Simulation summary

[PBEsol] AuCoIn6NiPd (space group Pm), (001) in-plane biaxial strain of +1.5%: theoretical band gap = 0.00 eV
[PET-OMat-S (machine-learned potential)] Pb3Ge3S2Se4 (space group P-3m1): elastic constant C44 = 44.38 GPa, Poisson's ratio (Hill average) = 0.264, longitudinal speed of sound in a polycrystal = 3.641 km/s, transverse speed of sound in a polycrystal = 2.063 km/s, elastic Debye temperature = 232.6 K
[PBEsol] Sc4NiPt2Pd (space group R-3m): formation energy = -0.97 eV per atom
[r2SCAN] Bi6Ce2LaSn3 (space group C2/m), +2% strain applied along the [010] axis: longest distance from La to its first shell of neighbours = 3.618 Å, mean transverse strain = -0.680 %